Relaxed structures from a DFT study of these cases:
- HfCl4 adsorbed on a full inhibitor layer of 1,2,4-triazole (bound by triazole + OH* → C2H2N3* + H2O; 4.2 per nm²) on amorphous HfO2 with 6.7 OH per nm²
- the reaction [C2H2N3]* + HfCl4 → Cl* + [C2H2N3]HfCl3* at a full inhibitor layer of 1,2,4-triazole (bound by triazole + OH* → C2H2N3* + H2O; 4.2 per nm²) on amorphous HfO2 with 6.7 OH per nm²
- the reaction HfCl4 → HfCl3* + Cl* at a full inhibitor layer of 1,2,4-triazole (bound by triazole + OH* → C2H2N3* + H2O; 4.2 per nm²) on amorphous HfO2 with 6.7 OH per nm²
- the reaction O-H* + HfCl4 → O-HfCl3* + HCl at a full inhibitor layer of 1,2,4-triazole (bound by triazole + OH* → C2H2N3* + H2O; 4.2 per nm²) on amorphous HfO2 with 6.7 OH per nm²
- HfCl4 adsorbed on a full inhibitor layer of 1,2,4-triazole (bound by triazole + OH* → C2H2N3* + H2O; 4.2 per nm²), less one molecule per cell, on amorphous HfO2 with 6.7 OH per nm²
- the reaction HfCl4 → HfCl3* + Cl* at a full inhibitor layer of 1,2,4-triazole (bound by triazole + OH* → C2H2N3* + H2O; 4.2 per nm²), less one molecule per cell, on amorphous HfO2 with 6.7 OH per nm²
- the reaction O-H* + HfCl4 → O-HfCl3* + HCl at a full inhibitor layer of 1,2,4-triazole (bound by triazole + OH* → C2H2N3* + H2O; 4.2 per nm²), less one molecule per cell, on amorphous HfO2 with 6.7 OH per nm²

They can include metastable forms and reference structures, such as a clean host or a free molecule. Learned potentials proposed many of the starting structures, and made any amorphous part.

A slab (C10Cl4H19Hf29N15O58), relaxed in r2SCAN+rVV10 with the first 49 atoms held:
135
Lattice="11.0452 0 0 -0.3012 10.8186 0 0 0 30" pbc="T T F"
H 3.936 6.808 6
O 4.147 7.473 6.655
H 0.503 1.544 7.021
H 2.618 3.776 7.005
O 1.034 0.885 7.479
O 1.971 3.436 7.627
H 6.892 8.544 7.691
O 1.544 9.102 7.87
O 9.528 8.735 8.066
Hf 3.057 7.979 8.209
H 4.377 10.627 8.22
O 2.018 6.307 8.3
O 4.565 9.685 8.312
O 6.901 8.257 8.61
Hf -0.088 9.996 8.559
O 10.165 4.413 8.75
Hf 2.333 1.742 8.914
O 4.261 1.958 8.916
Hf 1.026 4.792 8.981
H 6.879 6.044 8.958
O 9.872 0.572 9.287
O 6.962 5.309 9.578
O 7.571 2.533 9.751
Hf 8.725 8.243 9.782
O 1.72 0.124 9.932
Hf 5.617 9.168 10.042
O 1.548 3.061 10.13
Hf 8.717 4.309 10.109
O 3.958 7.954 10.117
Hf 5.618 2.347 10.356
O 9.403 6.454 10.389
O 10.53 9.066 10.431
O 5.564 0.263 10.567
Hf 8.797 1.012 10.78
O 7.66 9.826 10.836
O 0.983 5.385 10.872
O 5.046 4.194 10.951
O 6.887 7.56 10.973
O 9.74 2.813 11.216
Hf 6.206 5.764 11.69
O 1.466 8.172 11.661
Hf 0.733 10.249 11.7
Hf -0.152 6.857 11.828
Hf 0.517 3.438 11.92
O 7.726 4.499 11.956
O 4.279 2.079 12.061
O 6.846 1.814 12.203
Hf 3.387 7.977 12.179
O 5.192 9.052 12.168
O 10.006 0.174 12.215
O 1.044 1.474 12.33
O 4.171 6.128 12.361
O 10.318 5.045 12.632
O 2.84 10.209 12.569
Hf 5.129 0.295 12.691
Hf 3.987 3.935 12.767
O 9.362 8.103 12.777
Hf 7.343 8.719 12.793
O 2.077 4.069 13.192
Hf 7.578 3.129 13.529
O 6.73 6.885 13.467
O 5.819 4.38 13.585
O 6.647 10.479 13.615
O 0.441 9.89 13.693
Hf 10.801 1.038 13.943
O 0.375 6.896 13.924
O -0.003 3.107 14.075
O 8.881 1.717 14.163
O 2.972 8.179 14.232
H 5.786 4.745 14.526
O 8.323 4.768 14.614
O 4.361 0.294 14.68
O 3.9 3.003 14.672
Hf 10.326 5.085 14.662
Hf 10.107 8.561 14.71
Hf 2.23 10.082 14.712
O 7.906 8.693 14.907
O 1.622 1.161 15.046
O 6.598 2.091 15.047
Hf 1.88 3.201 15.151
Hf 7.93 0.25 15.257
Hf 7.51 6.556 15.305
O 9.599 10.483 15.29
Hf 1.86 6.91 15.417
O 3.562 5.871 15.513
O 1.075 5.026 15.628
O 9.521 6.786 15.667
O 0.871 8.668 15.819
Hf 4.904 1.758 15.989
O 6.158 5.218 15.999
O 6.385 0.156 16.608
N 10.039 3.682 16.556
N 0.035 2.791 16.739
H 7.951 3.444 16.748
C 8.934 3.004 16.827
O 3.262 3.321 16.935
Hf 4.515 5.263 17.039
N 2.62 10.322 16.991
C 10.506 1.648 17.089
N 9.154 1.71 17.129
H 0.022 0.749 17.287
N 6.795 7.431 17.309
H 5.913 10.392 17.359
N 3.748 0.477 17.48
N 1.896 6.749 17.697
H 2.902 3.136 17.813
N 5.541 7.119 17.794
H 8.123 8.998 17.813
H 1.045 9.26 17.899
N 5.741 2.564 18.019
C 7.163 8.523 17.967
C 1.829 9.982 17.998
H -0.07 7.297 18.262
N 2.862 6.045 18.378
N 5.403 3.799 18.536
C 0.858 6.818 18.536
C 3.42 0.653 18.749
C 5.256 8.073 18.687
H 6.984 1.04 18.825
N 6.236 8.973 18.825
C 6.548 2.018 18.941
N 2.1 10.677 19.113
H 4.326 8.096 19.237
H 3.909 1.352 19.408
C 2.326 5.771 19.575
C 6.042 3.886 19.706
N 1.082 6.231 19.713
Cl 10.222 9.872 19.842
N 6.753 2.798 20.003
H 5.976 4.763 20.334
H 2.865 5.234 20.342
Hf 1.001 10.543 21.191
Cl 1.868 2.007 21.251
Cl 2.687 8.982 21.633
Cl -0.106 10.458 23.232

A slab (C10Cl4H19Hf29N15O58), relaxed in r2SCAN+rVV10 with the first 49 atoms held:
135
Lattice="11.0452 0 0 -0.3012 10.8186 0 0 0 30" pbc="T T F"
H 3.936 6.808 6
O 4.147 7.473 6.655
H 0.503 1.544 7.021
H 2.618 3.776 7.005
O 1.034 0.885 7.479
O 1.971 3.436 7.627
H 6.892 8.544 7.691
O 1.544 9.102 7.87
O 9.528 8.735 8.066
Hf 3.057 7.979 8.209
H 4.377 10.627 8.22
O 2.018 6.307 8.3
O 4.565 9.685 8.312
O 6.901 8.257 8.61
Hf -0.088 9.996 8.559
O 10.165 4.413 8.75
Hf 2.333 1.742 8.914
O 4.261 1.958 8.916
Hf 1.026 4.792 8.981
H 6.879 6.044 8.958
O 9.872 0.572 9.287
O 6.962 5.309 9.578
O 7.571 2.533 9.751
Hf 8.725 8.243 9.782
O 1.72 0.124 9.932
Hf 5.617 9.168 10.042
O 1.548 3.061 10.13
Hf 8.717 4.309 10.109
O 3.958 7.954 10.117
Hf 5.618 2.347 10.356
O 9.403 6.454 10.389
O 10.53 9.066 10.431
O 5.564 0.263 10.567
Hf 8.797 1.012 10.78
O 7.66 9.826 10.836
O 0.983 5.385 10.872
O 5.046 4.194 10.951
O 6.887 7.56 10.973
O 9.74 2.813 11.216
Hf 6.206 5.764 11.69
O 1.466 8.172 11.661
Hf 0.733 10.249 11.7
Hf -0.152 6.857 11.828
Hf 0.517 3.438 11.92
O 7.726 4.499 11.956
O 4.279 2.079 12.061
O 6.846 1.814 12.203
Hf 3.387 7.977 12.179
O 5.192 9.052 12.168
O 10.005 0.171 12.217
O 1.042 1.474 12.327
O 4.17 6.127 12.367
O 10.317 5.046 12.631
O 2.841 10.211 12.562
Hf 5.116 0.291 12.691
Hf 3.985 3.932 12.763
O 9.362 8.102 12.776
Hf 7.342 8.718 12.792
O 2.077 4.07 13.188
Hf 7.572 3.126 13.533
O 6.731 6.883 13.469
O 5.817 4.383 13.582
O 6.645 10.476 13.614
O 0.444 9.89 13.7
Hf 10.799 1.038 13.941
O 0.375 6.897 13.917
O -0.003 3.107 14.073
O 8.882 1.722 14.166
O 2.97 8.187 14.228
H 5.779 4.742 14.522
O 8.323 4.765 14.62
O 4.357 0.298 14.679
O 3.901 3.013 14.671
Hf 10.325 5.082 14.659
Hf 10.104 8.566 14.708
Hf 2.226 10.093 14.745
O 7.908 8.689 14.905
O 1.622 1.165 15.037
O 6.597 2.089 15.052
Hf 1.883 3.201 15.147
Hf 7.921 0.257 15.249
Hf 7.509 6.557 15.307
O 9.592 10.485 15.288
Hf 1.859 6.923 15.394
O 1.085 5.03 15.611
O 3.568 5.905 15.563
O 9.521 6.786 15.668
O 0.866 8.654 15.833
Hf 4.892 1.756 16.003
O 6.162 5.205 16.009
O 6.386 0.167 16.61
N 10.065 3.69 16.568
N 0.065 2.799 16.731
H 7.981 3.448 16.789
C 8.965 3.008 16.852
O 3.278 3.314 16.938
N 2.625 10.315 17.002
N 9.193 1.714 17.146
C 10.543 1.653 17.086
Hf 4.537 5.247 17.053
H 0.071 0.759 17.275
N 6.743 7.458 17.275
H 5.877 10.386 17.338
N 3.755 0.475 17.478
N 1.83 6.664 17.694
H 2.936 3.071 17.81
N 5.518 7.112 17.808
H 8.064 9.033 17.756
C 7.118 8.542 17.94
N 5.752 2.579 18.018
H 1.237 9.085 18.003
H 10.808 6.953 18.055
C 1.988 9.846 18.084
N 2.786 5.971 18.399
C 0.707 6.545 18.38
N 5.408 3.799 18.575
H 7.066 1.076 18.736
C 5.253 8.045 18.729
C 3.568 0.502 18.802
N 6.221 8.96 18.843
C 6.617 2.041 18.889
N 2.364 10.432 19.222
H 4.34 8.05 19.306
H 4.111 1.171 19.452
C 2.173 5.497 19.474
N 0.869 5.822 19.5
C 6.108 3.885 19.71
Cl 8.828 6.17 19.652
N 6.86 2.811 19.95
H 2.668 4.919 20.24
Cl 0.055 2.892 20.322
H 6.064 4.752 20.355
Hf 10.327 4.972 21.052
Cl 8.706 4.319 22.586
Cl 0.721 6.004 22.571

A slab (C10Cl4H19Hf29N15O58), relaxed in r2SCAN+rVV10 with the first 49 atoms held:
135
Lattice="11.0452 0 0 -0.3012 10.8186 0 0 0 30" pbc="T T F"
H 3.936 6.808 6
O 4.147 7.473 6.655
H 0.503 1.544 7.021
H 2.618 3.776 7.005
O 1.034 0.885 7.479
O 1.971 3.436 7.627
H 6.892 8.544 7.691
O 1.544 9.102 7.87
O 9.528 8.735 8.066
Hf 3.057 7.979 8.209
H 4.377 10.627 8.22
O 2.018 6.307 8.3
O 4.565 9.685 8.312
O 6.901 8.257 8.61
Hf -0.088 9.996 8.559
O 10.165 4.413 8.75
Hf 2.333 1.742 8.914
O 4.261 1.958 8.916
Hf 1.026 4.792 8.981
H 6.879 6.044 8.958
O 9.872 0.572 9.287
O 6.962 5.309 9.578
O 7.571 2.533 9.751
Hf 8.725 8.243 9.782
O 1.72 0.124 9.932
Hf 5.617 9.168 10.042
O 1.548 3.061 10.13
Hf 8.717 4.309 10.109
O 3.958 7.954 10.117
Hf 5.618 2.347 10.356
O 9.403 6.454 10.389
O 10.53 9.066 10.431
O 5.564 0.263 10.567
Hf 8.797 1.012 10.78
O 7.66 9.826 10.836
O 0.983 5.385 10.872
O 5.046 4.194 10.951
O 6.887 7.56 10.973
O 9.74 2.813 11.216
Hf 6.206 5.764 11.69
O 1.466 8.172 11.661
Hf 0.733 10.249 11.7
Hf -0.152 6.857 11.828
Hf 0.517 3.438 11.92
O 7.726 4.499 11.956
O 4.279 2.079 12.061
O 6.846 1.814 12.203
Hf 3.387 7.977 12.179
O 5.192 9.052 12.168
O 10.007 0.173 12.214
O 1.044 1.474 12.329
O 4.171 6.128 12.359
O 10.318 5.045 12.631
O 2.839 10.208 12.569
Hf 5.13 0.295 12.692
Hf 3.986 3.934 12.767
O 9.363 8.103 12.775
Hf 7.343 8.718 12.794
O 2.076 4.069 13.19
Hf 7.578 3.13 13.53
O 6.73 6.884 13.465
O 5.817 4.381 13.586
O 6.648 10.478 13.617
O 0.44 9.891 13.692
Hf 10.8 1.037 13.942
O 0.375 6.894 13.923
O -0.003 3.106 14.075
O 8.882 1.719 14.162
O 2.974 8.179 14.232
H 5.785 4.745 14.528
O 8.323 4.767 14.615
O 4.361 0.294 14.681
O 3.897 3 14.667
Hf 10.326 5.085 14.661
Hf 10.106 8.561 14.71
Hf 2.23 10.081 14.712
O 7.908 8.688 14.905
O 1.62 1.16 15.045
O 6.597 2.092 15.049
Hf 1.881 3.2 15.149
Hf 7.928 0.256 15.259
Hf 7.51 6.557 15.305
O 9.595 10.483 15.288
Hf 1.861 6.909 15.417
O 3.561 5.869 15.514
O 1.075 5.024 15.627
O 9.522 6.786 15.666
O 0.872 8.667 15.817
Hf 4.902 1.76 15.992
O 6.158 5.218 16
O 6.384 0.16 16.61
N 10.039 3.68 16.554
N 0.035 2.788 16.739
H 7.951 3.443 16.746
C 8.933 3.002 16.824
O 3.268 3.319 16.93
Hf 4.516 5.269 17.042
N 2.62 10.323 16.989
C 10.506 1.646 17.089
N 9.153 1.709 17.129
H 0.022 0.748 17.291
N 6.795 7.435 17.305
H 5.915 10.4 17.366
N 3.742 0.482 17.479
N 1.889 6.742 17.696
H 2.911 3.133 17.809
N 5.54 7.125 17.79
H 8.124 9.003 17.809
H 1.063 9.236 17.9
N 5.738 2.568 18.019
C 7.164 8.528 17.962
C 1.841 9.965 17.999
H -0.086 7.269 18.252
N 2.856 6.041 18.378
N 5.397 3.801 18.539
C 0.845 6.797 18.529
C 5.254 8.08 18.681
C 3.424 0.641 18.755
H 6.989 1.047 18.823
N 6.235 8.98 18.818
C 6.548 2.023 18.94
N 2.116 10.65 19.12
H 4.324 8.105 19.231
H 3.911 1.34 19.417
C 2.315 5.756 19.57
C 6.035 3.888 19.709
N 1.067 6.203 19.704
Cl 10.25 9.831 19.856
N 6.751 2.803 20.003
H 5.967 4.765 20.339
H 2.855 5.217 20.337
Hf 1.053 10.422 21.212
Cl 1.92 1.876 21.377
Cl 2.758 8.852 21.554
Cl -0.019 10.21 23.261

A slab (C10H19Hf28N15O58), relaxed in r2SCAN+rVV10 with the first 49 atoms held:
130
Lattice="11.0452 0 0 -0.3012 10.8186 0 0 0 27.5" pbc="T T F"
H 3.936 6.808 6
O 4.147 7.473 6.655
H 0.503 1.544 7.021
H 2.618 3.776 7.005
O 1.034 0.885 7.479
O 1.971 3.436 7.627
H 6.892 8.544 7.691
O 1.544 9.102 7.869
O 9.528 8.735 8.066
Hf 3.057 7.979 8.209
H 4.377 10.627 8.22
O 2.018 6.307 8.3
O 4.565 9.685 8.312
O 6.901 8.257 8.61
Hf -0.088 9.996 8.559
O 10.165 4.413 8.75
Hf 2.333 1.742 8.914
O 4.261 1.958 8.916
Hf 1.026 4.792 8.981
H 6.879 6.044 8.958
O 9.872 0.572 9.287
O 6.962 5.309 9.578
O 7.571 2.533 9.751
Hf 8.725 8.243 9.782
O 1.72 0.124 9.932
Hf 5.617 9.168 10.042
O 1.548 3.061 10.13
Hf 8.717 4.309 10.109
O 3.958 7.954 10.117
Hf 5.618 2.347 10.356
O 9.403 6.454 10.389
O 10.53 9.066 10.431
O 5.564 0.263 10.567
Hf 8.797 1.012 10.78
O 7.66 9.826 10.836
O 0.983 5.385 10.872
O 5.046 4.194 10.951
O 6.887 7.56 10.973
O 9.74 2.813 11.215
Hf 6.206 5.764 11.69
O 1.466 8.172 11.661
Hf 0.733 10.249 11.7
Hf -0.152 6.857 11.828
Hf 0.517 3.438 11.92
O 7.726 4.499 11.956
O 4.279 2.079 12.061
O 6.846 1.814 12.203
Hf 3.387 7.977 12.179
O 5.192 9.052 12.168
O 10.004 0.171 12.216
O 1.042 1.474 12.326
O 4.171 6.128 12.362
O 10.318 5.046 12.631
O 2.84 10.21 12.563
Hf 5.114 0.29 12.69
Hf 3.986 3.934 12.765
O 9.362 8.103 12.777
Hf 7.342 8.72 12.79
O 2.077 4.07 13.188
Hf 7.573 3.126 13.531
O 6.731 6.885 13.464
O 5.818 4.382 13.583
O 6.643 10.477 13.612
O 0.444 9.891 13.698
Hf 10.8 1.038 13.941
O 0.374 6.898 13.923
O -0.003 3.107 14.073
O 8.883 1.721 14.165
O 2.962 8.186 14.232
H 5.786 4.747 14.524
O 8.325 4.766 14.615
O 4.359 0.292 14.682
O 3.899 3.003 14.668
Hf 10.328 5.083 14.659
Hf 10.107 8.565 14.71
Hf 2.223 10.087 14.746
O 7.906 8.693 14.906
O 1.618 1.167 15.038
O 6.599 2.087 15.051
Hf 1.883 3.202 15.147
Hf 7.923 0.251 15.248
Hf 7.515 6.554 15.299
O 9.595 10.486 15.291
Hf 1.853 6.916 15.414
O 3.562 5.884 15.514
O 1.078 5.026 15.62
O 9.523 6.787 15.668
O 0.864 8.665 15.833
Hf 4.895 1.752 15.996
O 6.161 5.22 15.994
O 6.395 0.163 16.615
N 10.052 3.682 16.558
N 0.054 2.797 16.738
C 8.952 3 16.84
H 7.967 3.435 16.764
O 3.281 3.325 16.933
Hf 4.517 5.262 17.028
N 2.618 10.335 17.005
C 10.533 1.653 17.098
N 9.182 1.71 17.151
H 0.062 0.76 17.29
N 6.804 7.426 17.308
H 5.898 10.387 17.349
N 3.762 0.483 17.479
N 1.872 6.7 17.7
H 2.941 3.103 17.811
N 5.55 7.117 17.792
H 8.133 8.991 17.803
N 5.76 2.584 18.016
C 7.176 8.515 17.968
H 1.188 9.152 17.999
C 1.952 9.899 18.082
H -0.101 7.187 18.275
N 2.872 6.047 18.376
N 5.422 3.815 18.538
C 0.847 6.749 18.55
C 5.268 8.07 18.685
C 3.554 0.536 18.799
H 7.026 1.07 18.794
N 6.253 8.965 18.83
C 6.589 2.045 18.921
H 4.331 8.105 19.222
N 2.321 10.495 19.218
H 4.102 1.204 19.446
C 2.365 5.775 19.586
C 6.084 3.91 19.694
N 1.108 6.191 19.736
N 6.81 2.829 19.98
H 6.023 4.788 20.321
H 2.937 5.269 20.35

A slab (C10Cl4H19Hf29N15O58), relaxed in r2SCAN+rVV10 with the first 49 atoms held:
135
Lattice="11.0452 0 0 -0.3012 10.8186 0 0 0 30" pbc="T T F"
H 3.936 6.808 6
O 4.147 7.473 6.655
H 0.503 1.544 7.021
H 2.618 3.776 7.005
O 1.034 0.885 7.479
O 1.971 3.436 7.627
H 6.892 8.544 7.691
O 1.544 9.102 7.87
O 9.528 8.735 8.066
Hf 3.057 7.979 8.209
H 4.377 10.627 8.22
O 2.018 6.307 8.3
O 4.565 9.685 8.312
O 6.901 8.257 8.61
Hf -0.088 9.996 8.559
O 10.165 4.413 8.75
Hf 2.333 1.742 8.914
O 4.261 1.958 8.916
Hf 1.026 4.792 8.981
H 6.879 6.044 8.958
O 9.872 0.572 9.287
O 6.962 5.309 9.578
O 7.571 2.533 9.751
Hf 8.725 8.243 9.782
O 1.72 0.124 9.932
Hf 5.617 9.168 10.042
O 1.548 3.061 10.13
Hf 8.717 4.309 10.109
O 3.958 7.954 10.117
Hf 5.618 2.347 10.356
O 9.403 6.454 10.389
O 10.53 9.066 10.431
O 5.564 0.263 10.567
Hf 8.797 1.012 10.78
O 7.66 9.826 10.836
O 0.983 5.385 10.872
O 5.046 4.194 10.951
O 6.887 7.56 10.973
O 9.74 2.813 11.216
Hf 6.206 5.764 11.69
O 1.466 8.172 11.661
Hf 0.733 10.249 11.7
Hf -0.152 6.857 11.828
Hf 0.517 3.438 11.92
O 7.726 4.499 11.956
O 4.279 2.079 12.061
O 6.846 1.814 12.203
Hf 3.387 7.977 12.179
O 5.192 9.052 12.168
O 10.027 0.192 12.203
O 1.037 1.515 12.338
O 4.144 6.138 12.36
O 10.256 5.028 12.56
O 2.811 10.201 12.561
Hf 5.144 0.294 12.68
Hf 3.991 3.932 12.786
O 9.379 8.095 12.829
Hf 7.343 8.676 12.821
O 2.039 4.156 13.28
Hf 7.435 3.192 13.544
O 5.756 4.369 13.543
O 6.733 6.866 13.515
O 6.687 10.454 13.598
O 0.418 9.913 13.698
Hf 10.787 1.083 13.934
O 0.395 6.804 13.893
O 8.875 1.812 14.127
O 0.011 3.177 14.181
O 3.077 8.151 14.258
Hf 10.23 5.045 14.54
O 3.852 2.878 14.65
O 4.367 0.18 14.654
O 8.258 4.798 14.674
Hf 2.192 10.115 14.718
Hf 10.1 8.572 14.76
O 1.627 1.242 15.002
H 5.613 4.929 14.966
O 7.908 8.614 14.983
O 6.568 2.066 15.073
Hf 7.918 0.342 15.222
Hf 1.927 3.305 15.226
O 9.564 10.498 15.214
Hf 1.929 6.901 15.309
Hf 7.424 6.611 15.457
O 3.165 5.289 15.621
O 9.549 6.716 15.687
O 0.899 8.616 15.738
O 5.801 5.322 15.88
Hf 4.841 1.642 15.985
O 0.694 5.288 16.021
O 6.337 0.01 16.49
H 5.651 9.955 16.611
N -0.001 2.82 16.845
N 9.972 3.703 16.789
C 8.873 2.956 16.902
H 7.882 3.369 16.871
C 10.495 1.634 17.001
N 9.133 1.654 16.998
O 3.247 3.075 16.997
N 2.427 10.455 16.952
H 0.029 0.735 17.096
N 6.21 7.608 17.19
Hf 4.271 5.082 17.271
N 3.73 0.39 17.495
N 2.408 7.206 17.503
Hf 10.492 5.893 17.626
H 7.44 9.258 17.688
H 0.612 9.748 17.79
N 5.832 2.315 17.875
H 2.92 2.807 17.869
Cl 8.068 5.618 17.919
H 3.96 8.602 17.877
C 1.499 10.35 17.913
N 5.479 6.777 18.025
C 6.755 8.504 18.027
Cl 9.852 8.253 18.152
N 5.663 3.61 18.275
N 1.368 6.802 18.315
C 3.121 8.053 18.267
C 3.33 0.669 18.747
H 6.802 0.68 18.813
C 6.531 1.722 18.85
N 2.13 0.171 19.035
C 5.642 7.263 19.26
N 6.42 8.342 19.305
H 3.935 1.243 19.434
C 6.274 3.696 19.463
Cl 3.29 4.864 19.48
C 1.592 7.375 19.494
N 2.679 8.151 19.509
Cl 10.683 4.716 19.656
N 6.826 2.55 19.853
H 6.301 4.607 20.037
H 5.137 6.835 20.112
H 0.943 7.214 20.34

A slab (C10Cl4H19Hf29N15O58), relaxed in r2SCAN+rVV10 with the first 49 atoms held:
135
Lattice="11.0452 0 0 -0.3012 10.8186 0 0 0 30" pbc="T T F"
H 3.936 6.808 6
O 4.147 7.473 6.655
H 0.503 1.544 7.021
H 2.618 3.776 7.005
O 1.034 0.885 7.479
O 1.971 3.436 7.627
H 6.892 8.544 7.691
O 1.544 9.102 7.87
O 9.528 8.735 8.066
Hf 3.057 7.979 8.209
H 4.377 10.627 8.22
O 2.018 6.307 8.3
O 4.565 9.685 8.312
O 6.901 8.257 8.61
Hf -0.088 9.996 8.559
O 10.165 4.413 8.75
Hf 2.333 1.742 8.914
O 4.261 1.958 8.916
Hf 1.026 4.792 8.981
H 6.879 6.044 8.958
O 9.872 0.572 9.287
O 6.962 5.309 9.578
O 7.571 2.533 9.751
Hf 8.725 8.243 9.782
O 1.72 0.124 9.932
Hf 5.617 9.168 10.042
O 1.548 3.061 10.13
Hf 8.717 4.309 10.109
O 3.958 7.954 10.117
Hf 5.618 2.347 10.356
O 9.403 6.454 10.389
O 10.53 9.066 10.431
O 5.564 0.263 10.567
Hf 8.797 1.012 10.78
O 7.66 9.826 10.836
O 0.983 5.385 10.872
O 5.046 4.194 10.951
O 6.887 7.56 10.973
O 9.74 2.813 11.216
Hf 6.206 5.764 11.69
O 1.466 8.172 11.661
Hf 0.733 10.249 11.7
Hf -0.152 6.857 11.828
Hf 0.517 3.438 11.92
O 7.726 4.499 11.956
O 4.279 2.079 12.061
O 6.846 1.814 12.203
Hf 3.387 7.977 12.179
O 5.192 9.052 12.168
O 10 0.188 12.209
O 1.038 1.486 12.338
O 4.166 6.126 12.366
O 2.837 10.211 12.543
O 10.315 5.041 12.625
Hf 5.12 0.286 12.685
Hf 3.984 3.934 12.756
O 9.352 8.101 12.775
Hf 7.33 8.72 12.803
O 2.072 4.06 13.178
O 6.735 6.871 13.47
Hf 7.561 3.114 13.564
O 5.814 4.371 13.584
O 6.627 10.465 13.635
O 0.45 9.89 13.684
Hf 10.774 1.044 13.942
O 0.371 6.908 13.907
O -0.014 3.116 14.131
O 2.967 8.218 14.229
O 8.864 1.733 14.255
H 5.781 4.739 14.525
Hf 10.337 5.091 14.638
O 4.304 0.326 14.651
O 3.888 3.017 14.671
O 8.339 4.739 14.65
Hf 10.097 8.555 14.699
Hf 2.194 10.103 14.738
O 7.888 8.658 14.932
O 1.568 1.184 15.073
O 6.583 2.093 15.107
Hf 1.884 3.202 15.137
O 9.585 10.459 15.16
Hf 7.914 0.223 15.317
Hf 7.513 6.543 15.31
Hf 1.86 6.95 15.394
O 3.59 5.946 15.489
O 1.123 5.062 15.558
O 9.526 6.769 15.677
O 0.854 8.669 15.819
Hf 4.862 1.721 15.99
O 6.151 5.199 15.982
O 6.226 0.078 16.539
N 10.22 3.85 16.674
N 0.285 3.095 16.969
O 3.325 3.334 16.951
Hf 4.495 5.256 16.984
N 2.535 10.367 17.013
H 5.801 10.337 17.315
N 6.796 7.351 17.365
N 3.664 0.522 17.496
Cl 9.015 0.524 17.659
C 9.473 3.859 17.748
N 1.87 6.719 17.684
H 2.987 3.106 17.827
H 8.52 4.362 17.798
N 5.517 7.06 17.808
H 8.108 8.928 17.894
C 7.152 8.445 18.028
H 0.996 9.275 17.953
N 5.713 2.537 18.092
C 1.779 10.001 18.056
C 0.145 2.699 18.211
H -0.125 7.215 18.178
N 2.803 5.963 18.352
N 5.609 3.853 18.493
C 0.788 6.71 18.464
H 0.832 2.047 18.73
C 5.21 8.026 18.677
C 3.364 0.644 18.794
H 6.947 0.966 18.801
C 6.655 2 18.841
N 10.039 3.167 18.767
N 6.195 8.915 18.845
H 4.253 8.07 19.176
N 2.081 10.648 19.185
H 3.886 1.325 19.449
C 6.525 4.035 19.424
C 2.203 5.575 19.484
N 0.946 6.012 19.592
N 7.221 2.905 19.673
H 6.697 4.974 19.927
H 2.704 4.976 20.231
Hf 9.236 2.585 20.739
Cl 0.417 2.284 21.419
Cl 8.377 0.552 21.451
Cl 8.65 4.39 22.066
